[r2SCAN] Cl at a Σ17(530)[001] STGB of bcc W, substituting on the most compressed W site, one solute atom per 0.88 nm² (remark: this method missed its lab check): segregation energy from a substitutional site in bulk W (negative if bound) = -1.67 eV
[LAK on r²SCAN geometries] amorphous InGaZnO_x (In/Ga/Zn molar ratio 3/2/1), In atom (bonded to 6 O; 3.12 Å from the defect) at interstitial H (charge +1; as a hydroxyl; nearest metals In at 2.4 Å, In at 2.6 Å, Ga at 3.0 Å, In at 3.1 Å and In at 3.3 Å) (remark: such values missed their lab check, which had only other elements; a learned potential made the glass): quadrupole coupling C_Q of ¹¹⁵In = 152 MHz
[B3LYP-D4/C-PCM] fourth transition state in the aqueous cleavage of the Si-Si bond of SiH2-SiH2 in the ring SiH2(SiH2)5 (a cluster model of amorphous silicon) by F⁻, 3 further explicit waters, etchant at 1 mol/L, associative path; at this point: H transfer: Si-Si distance (bond to the leaving group) = 4.250 Å, magnitude of the imaginary frequency = 1076 cm-1
[r²SCAN+rVV10] Si(111), with one H on each top Si atom, etch step Br2(g) → Br (on a further H) + Br (on a further Si), with the surface's Si-Si and Si-H parted, which frees HBr, with the surface's Si-H formed (the first reaction of Br2 near the Si-Si back bond of (*Si)2SiBr2; once the site has reacted with 1 HBr), 1.15 nm² cell (remark: not checked against measurements): adsorption energy before reaction (negative if bound) = -0.41 eV, reaction energy (from the separated reactants to the product) = -0.09 eV
[r2SCAN] amorphous InGaZnO_x (In/Ga/Zn molar ratio 5/1/6), O atom (bonded to 3 In and 1 Zn; 3.19 Å from the defect) at an O vacancy (charge 0; the missing O was bonded to 2 In and 2 Zn; nearest metals In at 1.8 Å, In at 1.9 Å, Zn at 2.0 Å, Zn at 2.6 Å and Ga at 3.7 Å) (remark: not checked against measurements; a learned potential made the glass; with the core hole its sign may differ): initial-state O 1s binding-energy shift (relative to its element's mean in the defect-free film) = 0.21 eV, initial-state O 1s binding-energy shift (relative to the same atom without the defect) = -0.16 eV
[transition-state theory on HSE06-D3(BJ)//r²SCAN+rVV10] H-terminated 4H-SiC(0001), reaction SiH4(g) + H* → SiH3* + H2(g) (exchange with a surface group; the molecule's Si atom gives one of its own H atoms to the leaving group, and takes the surface's) at a surface Si atom, 0.98 nm² cell (remark: not checked against measurements): log10 of the rate of crossing the barrier in s⁻¹ (from the gas at 1 Torr, per free site, 1100 °C) = -1.6, log10 of the rate of crossing the barrier in s⁻¹ (from the gas at 1 Torr, per free site, 1350 °C) = -0.2, log10 of the rate of crossing the barrier in s⁻¹ (from the gas at 1 Torr, per free site, 1600 °C) = 0.8
[r²SCAN with HSE06 band edges] zinc blende BP in F-43m, Mn on the B site (Mn_B), with the pure elements as reservoirs (remark: not checked against measurements): formation energy with Fermi level in mid gap = 3.02 eV, most stable charge with Fermi level in mid gap = 0.00 e
[r2SCAN] amorphous In-Zn-O with In:Zn = 1:5, O atom (bonded to 3 Zn; to 4 Zn without the defect; 1.54 Å from the defect) at interstitial H (charge +1; as a hydroxyl; nearest metals Zn at 2.2 Å, Zn at 2.4 Å, Zn at 2.5 Å, Zn at 2.6 Å and Zn at 3.0 Å) (remark: not checked against measurements; a learned potential made the glass; includes a lasting rearrangement of the glass; without the cell's charged background, about 0.2 eV higher per unit of positive charge; with the core hole its sign may differ): initial-state O 1s binding-energy shift (relative to its element's mean in the defect-free film) = -0.22 eV, initial-state O 1s binding-energy shift (relative to the same atom without the defect) = -0.26 eV
[r²SCAN on HSE06 geometries] MgO in Fm-3m, N–vacancy complex (N_O–V_Mg), charge +1, spin 1, about Cs symmetry, nucleus: O with 5 Mg at 2.00 to 2.07 Å, 2.97 Å from the atom with the most spin (remark: in a test radical the isotropic part was over 25% off the all-electron value): isotropic ¹⁷O hyperfine coupling a = -2.55 MHz, axial ¹⁷O hyperfine coupling b (A∥ = a + 2b) = -1.75 MHz
[HSE06] α-quartz SiO2 in P3221, N on O's site next to Zr on Si's site, charge +2, spin 1/2, about C1 symmetry, nucleus: Zr with 6 O at 1.87 to 2.89 Å and 1 N at 2.17 Å, part of the defect, 2.17 Å from the atom with the most spin (remark: the isotropic part lacks core polarization): axial ⁹¹Zr hyperfine coupling b (A∥ = a + 2b) = -1.97 MHz
[rev-vdW-DF2] reaction RhCp(CO)2(g) + 1/2 CH3OH(g) → Rh(s) + CpH(g) + 1/2 HCHO(g) + 2 CO(g) (remark: this method missed its lab check, putting depositions too far uphill): electronic reaction energy = 1.93 eV, reaction free energy with each gas at 1 bar (200 °C) = 0.40 eV, reaction free energy with each gas at 1 bar (300 °C) = 0.12 eV, reaction free energy with each gas at 1 bar (400 °C) = -0.15 eV
[harmonic transition-state theory on optB88-vdW//rev-vdW-DF2] NiSi(010) surface step SiFI₃(ad) → SiFI₂(ad) + I(ad) (Ni/Si-terminated, cell edges b < a < c) (remark: the same calculation in rev-vdW-DF2 missed its lab check on barriers; it probably has a faster way to split; no saddle, as the path falls straight to the products; a reactant or product has no intact minimum): log10 of the backward rate constant in s⁻¹ (300 °C, per site at unit coverages) = 3.7
[finite-field PBEsol] Si₀.₅Ge₀.₅(100)-(2×1) at 1 ML H coverage (one H on each dimer atom), those unreacted Si-H bonds that were held in place (1 per cell) around the step Si-H* + Hf(NMe2)4 → Si-Hf(NMe2)3* + HNMe2, 1.2 nm² cell (remark: not checked against measurements; one random arrangement of the alloy; the product may have lower forms; each bond is taken as a local mode): summed infrared intensity of their stretches (after the step, field normal to the surface) = 8 km/mol
[HSE06] O-deficient site (V_O) with added F close to the a-HfO₂/a-InGa₃Zn₂O₈ interface, 1.4 Å into the amorphous InGa3Zn2O8 from interface 1 (remark: one site in one model; includes a wider rearrangement of the stack; a lower state of another sort isn't counted; a lower structure may be missing; not checked against measurements): binding energy (positive if bound) relative to interstitial F 5.4 Å into the amorphous InGa3Zn2O8 (Fermi level at the VBM of amorphous InGa3Zn2O8) = 0.71 eV, binding energy (positive if bound) relative to interstitial F 5.4 Å into the amorphous InGa3Zn2O8 (Fermi level at mid-gap of amorphous InGa3Zn2O8) = 0.71 eV
[HSE06] an O vacancy with 2 N in place of 2 O beside it near the interface of orthorhombic Hf0.5Zr0.5O2(100) on amorphous SiO2, 0.7 Å into the orthorhombic Hf0.5Zr0.5O2 from interface 1 (remark: one site in one model; this method missed its lab check): isotropic N-14 hyperfine coupling of the atom with the most spin (charge state +1) = 20.1 MHz
[DD-PBE0 on HSE06 geometries] quartz-type GeO₂, Al–F complex (Al_Ge–F_O), charge +1, spin 1/2, about C1 symmetry, nucleus: O with 1 Al at 1.69 Å and 1 Ge at 1.73 Å, 2.76 Å from the atom with the most spin (remark: HSE06, which gave the structure, may spread the hole too far): isotropic ¹⁷O hyperfine coupling a = -9.73 MHz, axial ¹⁷O hyperfine coupling b (A∥ = a + 2b) = -9.75 MHz, quadrupole coupling eQVzz/h of ¹⁷O = -5.68 MHz, net spin on the atom (in its Voronoi cell) = 0.054 electrons